Task: estimate the r2SCAN+U result for RbCo(SeO4)2 [P-3].
Answer: calculated bandgap energy 1.51 eV

Q: What does evGW0 give for Al2B2P2O11 [C2]?
A: The calculated bandgap energy is 9.82 eV.